Computed values

When a Si vacancy with added H near the interface of SiO2 on the polar faces of 4H-SiC (distance from interface 1 3.2 Å, within 4H-SiC, (0001) Si-face in contact with SiO₂) is calculated with HSE06 (remark: one site in one model; a metastable level; a broken-symmetry spin state; this method missed its lab check), the transition level above valence band of 4H-SiC (0/-1) is 1.36 eV.